Computed values

(1 0 1) intermetallic Zr₃Ir surface [I4̄2m], 12.5 Å film by r2SCAN → workfunction 3.8 eV
(0 0 1) La₂AsSe surface [I4₁/amd], 9.1 Å film by PBEsol → workfunction 2.9 eV
(1 0 0) intermetallic Ta₂Mo surface [C2/m], 16.0 Å film by r2SCAN → workfunction 3.9 eV
(1 1 0) intermetallic FePd₂Cu surface [P4/mmm], 3.8 Å film by optPBE-vdW → workfunction 5.0 eV
(1 1 0) intermetallic Hf₂Nb₂Zn surface [I4/mmm], 7.0 Å film by HSEsol → workfunction 4.5 eV
(1 1 0) intermetallic Y₅InAl₄ surface [P4/mmm], 7.6 Å film by PBEsol → workfunction 3.7 eV
(1 1 0) intermetallic Ta₂WMn surface [P4/mmm], 6.6 Å film by PBEsol → workfunction 4.8 eV
(101̄1) Nb₇Fe₆ μ phase surface, 4.2 Å film by r2SCAN → workfunction 4.0 eV
(0 1 0) intermetallic W₂CoNi surface [C2/m], 6.9 Å film by PBEsol (remark: doubtful) → workfunction 4.2 eV
In₂AlN₃ (indium aluminum nitride) [P3̄m1], (101̄0) slab, 8.2 Å film by r2SCAN+D3(BJ) → workfunction 5.1 eV
Ta6Mo5Co [Immm], (001) surface, 13.5 Å film by PBEsol → workfunction 4.8 eV
(112̄0) intermetallic CoNi surface [P6̄m2], 3.7 Å film by PBEsol → workfunction 4.7 eV
(1 1 0) intermetallic CaMgY₂ surface [P4/mmm], 7.9 Å film by HSE06 → workfunction 3.1 eV
CaRh₂GaGe (calcium rhodium gallium germanide) [I4mm], (1 0 0) slab, 10.4 Å film by PBEsol → workfunction 4.1 eV
(0001) intermetallic Ta₃W₄Mo₂ surface [P3̄m1], 16.5 Å film by SCAN+rVV10 → workfunction 3.8 eV
intermetallic La₅FeAg₂, (010)-oriented slab, about 12 Å thick (on the ordered crystal's own axes), with Ce for the outermost La by HSE12s → workfunction 3.1 eV
(1 0 0) intermetallic Pt₅Ag₄ surface [I4/mmm], 8.5 Å film by r2SCAN+SOC → workfunction 4.7 eV
NiPSe₃ [R3̄], 2D sheet, 2 layers by rev-vdW-DF2 (remark: not the ground state) → workfunction 5.0 eV
WSeTe, sheet by HSE06 → workfunction 4.7 eV
(1 0 1) intermetallic MgSc₄Ag₅ surface [P4/mmm], 9.8 Å film by PBEsol → workfunction 3.6 eV
intermetallic TaSn, (001)-oriented slab, about 11 Å thick, with Ge for the outermost Sn by r2SCAN → workfunction 4.1 eV
(1 0 1) rutile WO₂ surface [P4₂/mnm], 9.4 Å film by PBEsol → workfunction 3.9 eV; vs experiment: WO2 (P21/c): work function 4.95 eV
(0 0 1) intermetallic Li₂AuSn₂ surface [I4₁/amd], 9.8 Å film by HSE06 → workfunction 4.0 eV
TiAl2 [I41/amd], (001) surface, 6.0 Å film by r2SCAN+rVV10 → workfunction 4.4 eV
(1 0 0) intermetallic HfNi₂Cu surface [I4/mmm], 7.5 Å film by r2SCAN → workfunction 4.2 eV
(0 1 0) intermetallic HfIrAl₂ surface [Cmcm], 4.8 Å film by PBEsol → workfunction 4.3 eV
(1 1 0) intermetallic Ta₃W₂Mo surface [P4/mmm], 4.5 Å film by PBEsol → workfunction 4.7 eV
ZrReSe₄ (zirconium rhenium selenide) [C2/m], 2D sheet, 2 layers by rVV10 → workfunction 5.5 eV
(101̄0) intermetallic Hf₃AuCu₂Zn₃ surface [P6̄2m], 12.0 Å film by optB88-vdW → workfunction 3.6 eV
NpI3 [P63/m], (0001) surface, 9.1 Å film by PBEsol (remark: not the ground state; doubtful) → workfunction 4.8 eV
(0 1 0) GeSiCSn surface [Pmm2], 9.4 Å film by HSE06 → workfunction 4.5 eV
CaAu2In2 [I4/mmm], (100) surface, 4.3 Å film by rMS-RPBEl → workfunction 3.8 eV